Calculated properties

Compound; Space group; Case; experimental value; Theory; Remark; Result
Ni4Pt2Co (100) surface; C2/m, monoclinic; 8.4 Å film; -; r2SCAN; -; computed E_gap 0.00 eV
InScLa2O6 (010) surface; P2_1/c, monoclinic; 11.3 Å film; -; MS1; -; conduction band minimum below the vacuum level 2.32 eV
ZnMo2; -; (10-10) surface slab, about 12 Å thick ({211} on the underlying cubic axes), with Al for the outermost Mo; -; PBEsol; -; WF 4.60 eV
BaTeSe2; P4mm, tetragonal; -; -; HSE06; -; computed E_gap 0.00 eV
Cu2B2SSe3; C2, monoclinic; zinc dopant on a copper site (Zn(Cu)), 1 in 8; -; WC; -; "computed largest gap near E_F 1.429 eV; computed highest occupied to lowest unoccupied eigenvalue gap 0.000 eV"
In3Pd2Sc3; P-62m, hexagonal; lead dopant on an indium site (Pb(In)), 1 in 9; -; HSE06; -; substitution energy E_sub 0.23 eV
MoSi3C4; Fmm2, orthorhombic; -; -; r2SCAN; -; magnetic moment 0.25 μ_B/atom
MnTiSe4; C2/m, monoclinic; -; -; vdW-DF; -; "electronic density of states near the Fermi level (within about 0.2 eV) 0.343 states/eV per atom; spin polarization near the Fermi level 30.95 %; largest local spin magnetic moment μ_spin 2.985 μB"
Cd4HgSeTe4; Cm; -; -; Stillinger-Weber (force field); -; volume per atom 32.6 Å^3/atom
CrMo4Ta3 (110) surface; P4/mmm, tetragonal; 4.5 Å film; -; HSE06; -; WF 4.58 eV
HgSe (mercury(II) selenide); Cmc2_1, orthorhombic; -; HgSe (F-43m): band gap 0.0 eV (zero-gap material); PBE0; -; computed E_gap 0.39 eV
GaRu3Sc4; R-3m, rhombohedral; neutral scandium-site vacancy (V(Sc)) (next to 1 Ga, 7 Ru and 6 Sc), 32-atom cell; -; r2SCAN-L; -; electronic density of states near the Fermi level (within about 0.4 eV) 0.537 states/eV per atom
Ni3Pt (010) surface; C2/m, monoclinic; 3.9 Å film; -; r2SCAN; -; computed E_gap 0.00 eV
Ni2PdCo2; R-3m, rhombohedral; -; -; PBEsol; -; "elastic constant C13 129.7 GPa; elastic constant C33 409.1 GPa; elastic constant C44 82.71 GPa; largest local spin magnetic moment μ_spin 1.726 μB; Poisson's ratio (Voigt–Reuss–Hill average) 0.304; longitudinal acoustic velocity (polycrystalline average) 6.008 km/s"
Ba5Bi2O2; C2/m; (010) surface, 8.3 Å film; -; HISS; -; ionization potential (IP) 2.43 eV
Ag2Au2La (100) surface; I4/mmm, tetragonal; 6.0 Å film; -; HISS; -; computed E_gap 0.00 eV
MoBr3; Pmmn; neutral Mo vacancy, 32-atom cell, Br-rich; -; r2SCAN+rVV10; doubtful: it includes the strain energy of another functional's geometry; ΔE_f -1.34 eV
NaBiTi2O6 (BNT); P4mm, tetragonal; silicon dopant on a bismuth site (Si(Bi)), 1 in 4; undoped Na0.5Bi0.5TiO3 (alloy, R3c): optical gap 3.03 eV (ceramic, direct-gap Tauc plot, UV-visible Tauc plot); r2SCAN; -; "computed largest gap near E_F 3.007 eV; computed highest occupied to lowest unoccupied eigenvalue gap 0.000 eV"
Zr2TiN; P63/mmc; (10-10) surface, 11.0 Å film; -; HSE06; -; computed E_gap 0.00 eV
MnAu4Al2; I4/mmm; -; -; LDA; -; "electronic density of states near the Fermi level (within about 0.4 eV) 0.444 states/eV per atom; largest local spin magnetic moment μ_spin 3.262 μB"
PtLa2N2 (001) surface; I4/mmm, tetragonal; 12.6 Å film; -; r2SCAN+rVV10+SOC; -; computed E_gap 0.00 eV
Zr3S4Se2; P-3m1; neutral Zr vacancy (next to 6 S), 36-atom cell, from the pure elements; -; PET-OMat-S+D3(BJ) (machine-learned potential); -; ΔE_f 9.16 eV
Sn2Ga3PtCa3; P-62m, hexagonal; -; -; PET-MAD-S 1.6 (machine-learned potential); -; "Voigt–Reuss–Hill shear modulus 30.55 GPa; Hill-averaged Young's modulus 77.88 GPa; elastic constant C11 81.99 GPa; elastic constant C12 38.24 GPa; elastic constant C13 43.61 GPa; elastic constant C33 109.9 GPa"
IrV2C; P6_3/mmc, hexagonal; neutral vanadium on the iridium site, 32-atom cell; -; r2SCAN; -; electronic density of states near the Fermi level (within about 0.4 eV) 0.627 states/eV per atom